Rb2PdF3Br (Amm2) by PBEsol => min. optical phonon freq. at Γ (imag. as negative) 48.79 cm⁻¹
trigonal BaSi$_2$ (P$\bar{3}$m1), neutral Ni in an interstitial position, 54-atom simulation cell by r2SCAN => electronic DOS in a window of about ±0.4 eV centered on the Fermi energy 0.280 states/eV per atom
Ti$_{10}$AuSb$_5$ (C2) by r2SCAN => unit-cell parameter a 11.77 Å, lattice constant b 10.50 Å, cell parameter along the c axis 5.317 Å
MgPb$_3$Se$_2$Te$_2$ (R3m), neutral Pb-site vacancy (site 2 of 3), pure-element reservoirs, 32-atom supercell by PBEsol => defect formation energy 1.94 eV